compound & symmetry & theory & calculated band gap [eV] \\
\hline
hexagonal CsNbCl₆ (cesium hexachloroniobate(V)) & P6₃mc & r²SCAN+rVV10 & 2.54 \\
Na2HgO2 & Fddd & r²SCANh & 3.38 \\
monoclinic Au₂SiS₄ & P2/m & HSE06 & 1.35 \\
chalcopyrite-type CuPN₂ & - & HSEsol & 3.26 \\